{"formula": "Pb₂HfSc₂N₂", "sg": "#164", "xc": "r2SCANh", "computed band gap [eV]": 0.00}
{"formula": "Sn₂BaO₅", "sg": "#2", "xc": "HSE06", "computed band gap [eV]": 4.29}